Simulation summary

zinc-blende gallium monoarsenide (space group F4̄3m, #216), platinum on the gallium site (Pt_Ga), charge -2, spin 1/2, about Cs symmetry, nucleus: As with 1 Pt at 2.42 Å and 3 Ga at 2.43 to 2.44 Å, 2.42 Å from the atom with the most spin; DFT-HSE06 (remark: rough, as it's sensitive to the k-mesh); quadrupole coupling eQVzz/h of ⁷⁵As: -12.8 MHz; field-gradient asymmetry η: 0.41